Q: What does HSE06 give for a F-on-O substitution in barium yttrium tantalate (I4/m) (site multiplicity 8, Wyckoff letter h, frac. coords 0.24 0.29 0) (remark: further charges may be stable)?
A: The charge-state transition level (1+/0) referenced to the VBM is 5.06 eV and the donor ionization energy (1+/0) is 0.00 eV.

Task: estimate the HSE06 result for a F–Al defect pair (F$_\text{C}$–Al$_\text{Si}$) in 4H-silicon carbide.
Answer: charge-state transition level (2+/0) referenced to the VBM 1.47 eV and charge-state transition level (2+/0) under the CBM 1.67 eV

Q: What does r²SCAN with HSE06 band edges give for an Al-on-Si substitution in AgLa$_3$SiSe$_7$ (P6$_3$) (remark: further charges may be stable)?
A: The acceptor ionization energy (0/1-) is 0.22 eV and the charge-state transition level (0/1-) under the CBM is 2.14 eV.

Task: estimate the PBE0 result for a Ga–Ca defect pair (Ga$_\text{Zr}$–Ca$_\text{Zr}$) in baddeleyite (zirconia) (remark: the host may rearrange around Ca_Zr–Ga_Zr(-1)).
Answer: charge-state transition level (1-/3-) referenced to the VBM 2.22 eV